Calculated properties

Crystal  Symmetry  System  Theory  Remark  Result
Hf2B3  Cmcm  gold interstitial defect (Au_i)  DFT (r2SCAN)  with one B atom pushed out of its site, with the framework broken  binding energy of an extra gold atom to the host lattice -4.89 eV
Ga3LaCaO7  Cmm2  -  hybrid DFT (HSE06)  -  calculated smallest direct band-gap energy E_g,dir 5.02 eV